SevenNet-l3i5 (machine-learned potential) run on barium zirconium sulfide BaZrS2 (R-3m, no. 166), +2.25% [1-100] uniaxial strain finished: volume = 23.7 Å³ per atom